DFT results

Hf3N [No. 182] / DFT-PBEsol / calculated E_gap 0.00 eV
CaHOF [Pmn21], (100) surface, 7.0 Å film / DFT-PBEsol / calculated E_gap 4.39 eV
SnAu2Gd2 [No. 127] / HSE03 / calculated E_gap 0.00 eV
PtAu4Ag4 [I4/mmm] / DFT-PBEsol / calculated E_gap 0.00 eV